First-principles data

Task: estimate the r²SCAN result for the (01-12) LuSc2P3 surface (P-3m1).
Answer: work function 4.30 eV

Task: estimate the r²SCAN+rVV10 result for the (101) Sc3RuBr4 surface (Pnma).
Answer: work function 4.33 eV

Q: What does r²SCAN give for the (20-1) PtIn surface (C2/m)?
A: The work function is 4.43 eV.

Q: What does r²SCAN give for the (30-31) surface of Hf (P6/mmm)?
A: The work function is 3.37 eV.
In experiments on Hf (P63/mmc), the work function is 3.53 eV (thermionic).